Calculated properties

| Formula | Space group | System | Theory | Remark | Result |
|---|---|---|---|---|---|
| the reaction Ti(CH3CH(CH3)O)4(NH)* → Ti(CH3CH(CH3)O)4* + NH* on N/Ti-terminated TiN(100) | - | - | harmonic transition-state theory on r2SCAN+rVV10//rev-vdW-DF2 | the same calculation in rev-vdW-DF2 missed its lab check on barriers; the barrier may be too low, as DFT didn't follow the whole path | log10(k1/s⁻¹), forward step, T = 200 °C -6.7; log10(k1/s⁻¹), forward step, T = 300 °C -3.4; log10(k1/s⁻¹), forward step, T = 400 °C -1.0; base-10 logarithm of the per-site reverse rate constant in s⁻¹ at 300 °C and unit coverages 2.7 |
| alpha-quartz SiO2 | P3221 | Al on Si's site next to F on O's site, charge +1, spin 1/2, about C1 symmetry, nucleus: O with 2 Si at 1.60 to 1.62 Å, 5.03 Å from the atom with the most spin | PBEsol on HSE06 geometries | HSE06, which gave the structure, may spread the hole too far | a_iso(¹⁷O) -3.56 MHz; electron–nuclear dipolar coupling constant T for ¹⁷O (A∥ = A_iso + 2T) -4.06 MHz; ¹⁷O quadrupole coupling constant -4.81 MHz; spin-up minus spin-down electron count in the atom's Voronoi cell 0.025 electrons |
| nitrogen–nickel neutral-atom pair in isolation | - | lowest electronic state found, relative to the separated-atom limit | scalar-relativistic MP2 | not checked against measurements | V(r = 0.4 Å) 788.9 eV; V(r = 0.45 Å) 557.6 eV; V(r = 0.5 Å) 390.5 eV; V(r = 0.6 Å) 197.6 eV; V(r = 0.7 Å) 105.2 eV; V(r = 0.8 Å) 58.22 eV |
| Si3H8(a) → SiH3SiHSiH3(a) + H(a) on the Si-terminated (10-12) face of NbSi2 | - | - | harmonic transition-state theory on r2SCAN+rVV10//rev-vdW-DF2 | the same calculation in rev-vdW-DF2 missed its lab check on barriers; it probably has a faster way to split | log10(k1/s⁻¹), forward step, T = 200 °C 11.9; log10(k1/s⁻¹), forward step, T = 300 °C 12.2; log10(k1/s⁻¹), forward step, T = 400 °C 12.3; base-10 logarithm of the per-site reverse rate constant in s⁻¹ at 300 °C and unit coverages 3.9; base-10 logarithm of the reactive sticking coefficient at 300 °C 0.0 |
| thermal atomic layer deposition of Ru on Ru(0001) using CpRu(CO)2Et and H2 | - | doses: 10 Pa for 2 s then 100 Pa for 10 s, with 5 s purges | a mean-field microkinetic model on rev-vdW-DF2 (worse than guessing on published processes) | this model missed its lab check; the model has no sink for the precursor's carbon, so any that stays limits growth; self-limited growth, with solid C favoured | net Ru deposition per ALD cycle at 400 °C 0.28 atoms/nm² |
| interstitial molecular O2 in amorphous In-Ga-Zn-O with In:Ga:Zn of 2:3:1 | - | void-adjacent site whose q = 0 configuration is triplet O2 with neither O metal-bound | HISS | a learned potential made the glass; not checked against measurements, and a related check on crystals missed; one site in one model | (0/−2) charge transition level below the CBM 1.10 eV; (0/−1) charge transition level below the CBM 1.07 eV; (−1/−2) charge transition level below the CBM 1.13 eV |
| six-coordinated surface site of GaF3(01-12) | - | reaction Ga* + 3 F* + 2 HCl(g) → Ga vacancy + GaFCl2(g) + 2 HF(g) at a top Ga atom (originally bonded to 6 F), periodic surface cell, 2.01 nm² in area | r2SCAN+rVV10 | this method missed its lab check on which materials etch | ΔE_rxn per atom removed (overall reaction) 3.87 eV |
| hexagonal gallium mononitride | - | S_N defect, +1 charge state, 1 × 10²⁰ defects per cm³, excluding scattering by free carriers, isotropic average | r2SCAN + T-matrix and Boltzmann transport | this method missed its lab check on dopants that give free carriers | κ_lat at 300 K with the defects modeled as pure mass disorder 231 W/m·K |